Simulation summary

We ran PBE on W3RuCN3 [P3m1] and found that its density of electronic states g(E) within roughly 0.2 eV on either side of the Fermi level is 0.611 states/eV per atom. We ran r2SCAN on delta-Ni2Al3 [P-3m1] and found that its density of electronic states g(E) within roughly 0.2 eV on either side of the Fermi level is 0.239 states/eV per atom and its m.p. is 1728 K. Experiment gives Ni2Al3 (P-3m1) a melting point of 1133 °C, or 1406 K. When Ru4Ir [Cm] (-1.5% [010] uniaxial strain) is calculated with PBE, the density of electronic states g(E) within roughly 0.2 eV on either side of the Fermi level is 0.785 states/eV per atom. When ordered SnS0.5SeTe0.5 [P3m1] is calculated with PBE+D3(BJ), the density of electronic states g(E) within roughly 0.2 eV on either side of the Fermi level is 0.447 states/eV per atom. When HfNbN2 [P4/mmm] is calculated with r2SCAN, the density of electronic states g(E) within roughly 0.2 eV on either side of the Fermi level is 0.437 states/eV per atom, the arithmetic mean of the Voigt and Reuss shear moduli is 145.1 GPa, the Young's modulus E in the Hill approximation is 375.6 GPa, the elastic stiffness coefficient c11 is 482.5 GPa, the elastic stiffness coefficient c12 is 294.5 GPa and the elastic stiffness coefficient c13 is 143.7 GPa. When GaIn2 [P-3m1] is calculated with WC, the density of electronic states g(E) within roughly 0.2 eV on either side of the Fermi level is 0.385 states/eV per atom and the ⟨vF⟩ is 13.23 10⁵ m/s. When LaGa2 [P6/mmm] is calculated with RPBE, the density of electronic states g(E) within roughly 0.2 eV on either side of the Fermi level is 0.528 states/eV per atom and the ⟨vF⟩ is 4.863 10⁵ m/s. We ran PBEsol on LaPd2 [P6/mmm] (-1% biaxial strain in the (0001) plane) and found that its density of electronic states g(E) within roughly 0.2 eV on either side of the Fermi level is 0.642 states/eV per atom, its ⟨vF⟩ is 4.054 10⁵ m/s and its average in-plane stress (tensile positive) is -1.858 GPa. When TlCrS2 [R3m] is calculated with revPBE, the density of electronic states g(E) within roughly 0.2 eV on either side of the Fermi level is 0.367 states/eV per atom, the ⟨vF⟩ is 2.585 10⁵ m/s, the spin polarization near EF is 52.96 % and the maximum local spin moment is 2.666 Bohr magnetons. When Fe2PtNi5 [Cmmm] is calculated with WC, the density of electronic states g(E) within roughly 0.2 eV on either side of the Fermi level is 0.771 states/eV per atom, the spin polarization near EF is -58.16 % and the maximum local spin moment is 2.857 Bohr magnetons. We ran PBEsol on Ni2RuCuAl2 [P-4m2] and found that its density of electronic states g(E) within roughly 0.2 eV on either side of the Fermi level is 0.838 states/eV per atom. When W3Pt [Pm-3m] is calculated with r2SCAN, the density of electronic states g(E) within roughly 0.2 eV on either side of the Fermi level is 0.680 states/eV per atom and the ⟨vF⟩ is 6.622 10⁵ m/s. We ran PBEsol on V3Mn3Sn2 [Amm2] ((001)-plane biaxial strain: -1.6%) and found that its density of electronic states g(E) within roughly 0.2 eV on either side of the Fermi level is 0.903 states/eV per atom, its spin polarization near EF is 28.01 %, its maximum local spin moment is 1.422 Bohr magnetons, its total energy per atom referenced to zero strain is 5.415 meV per atom and its average in-plane stress (tensile positive) is -3.803 GPa. When HfTa2C2Si [P3m1] is calculated with LAK, the density of electronic states g(E) within roughly 0.2 eV on either side of the Fermi level is 0.369 states/eV per atom. We ran LDA (VWN) on iron monoantimonide [P63/mmc] and found that its density of electronic states g(E) within roughly 0.2 eV on either side of the Fermi level is 1.007 states/eV per atom, its ⟨vF⟩ is 2.891 10⁵ m/s, its spin polarization near EF is -42.60 % and its maximum local spin moment is 1.321 Bohr magnetons. When W2MoGeSi5 [Cm] is calculated with r2SCAN, the density of electronic states g(E) within roughly 0.2 eV on either side of the Fermi level is 0.082 states/eV per atom. When bismuth antimonate [P-4m2] is calculated with LDA, the density of electronic states g(E) within roughly 0.2 eV on either side of the Fermi level is 0.281 states/eV per atom. When indium [Pm-3m] (P = 1 GPa) is calculated with r2SCAN, the density of electronic states g(E) within roughly 0.2 eV on either side of the Fermi level is 0.509 states/eV per atom, the ⟨vF⟩ is 14.31 10⁵ m/s, the elastic stiffness coefficient c11 is 95.00 GPa, the elastic stiffness coefficient c12 is 20.50 GPa and the elastic stiffness coefficient c44 is -4.99 GPa. When CdAgCu2 [P4/mmm] is calculated with revPBE, the density of electronic states g(E) within roughly 0.2 eV on either side of the Fermi level is 0.288 states/eV per atom. When WReS3Te [P3m1] is calculated with r²SCAN+rVV10, the density of electronic states g(E) within roughly 0.2 eV on either side of the Fermi level is 0.340 states/eV per atom. When CoPtAl2 [P4/mmm] ((001)-plane biaxial strain: +1%) is calculated with PBE, the density of electronic states g(E) within roughly 0.2 eV on either side of the Fermi level is 0.332 states/eV per atom, the ⟨vF⟩ is 6.753 10⁵ m/s, the spin polarization near EF is 28.01 %, the maximum local spin moment is 0.773 Bohr magnetons, the total energy per atom referenced to zero strain is 1.409 meV per atom and the average in-plane stress (tensile positive) is 1.948 GPa. When InPGe [P63/mmc] is calculated with PBE (remark: doubtful), the density of electronic states g(E) within roughly 0.2 eV on either side of the Fermi level is 0.484 states/eV per atom. We ran PBEsol on Sr2ZrRuO6 [C2/m] (+0.75% [100] uniaxial strain) and found that its density of electronic states g(E) within roughly 0.2 eV on either side of the Fermi level is 0.259 states/eV per atom, its spin polarization near EF is -94.93 %, its maximum local spin moment is 1.065 Bohr magnetons, its total energy per atom referenced to zero strain is 0.418 meV per atom and its uniaxial tensile stress (negative in compression) is 1.462 GPa. We ran PBEsol on Pb2HgSn2Te5 [P4mm] and found that its density of electronic states g(E) within roughly 0.2 eV on either side of the Fermi level is 0.311 states/eV per atom.